Calculated properties

| Compound | Case | Theory | Remark | Result |
|---|---|---|---|---|
| oxygen vacancy (V_O) close to the interface between amorphous SiO2 and amorphous InGaZnO4 (model 2) | d_int = 1.7 Å (in a-SiO2, from interface #1) | TASK | one site in one model; a metastable level in HSE06; a nearby site is lower; a lower state of another sort isn't counted; includes a wider rearrangement of the stack; the same calculation in HSE06 missed its lab check | thermodynamic transition level ε(+2/+1) relative to the valence band maximum of amorphous InGaZnO4 1.88 eV; thermodynamic transition level ε(+1/0) relative to the valence band maximum of amorphous InGaZnO4 0.72 eV |
| oxygen interstitial close to the amorphous Al2O3/amorphous InGaZnO4 interface | on the a-InGaZnO4 side, 2.3 Å from interface 1, bonds: 2 O at charge +2, 2 Ga and 1 Zn at charge -2 | HISS | one site in one model; a metastable level in HSE06; includes a wider rearrangement of the stack; the same calculation in HSE06 missed its lab check | thermodynamic transition level ε(+2/+1) relative to the valence band maximum of amorphous InGaZnO4 1.43 eV |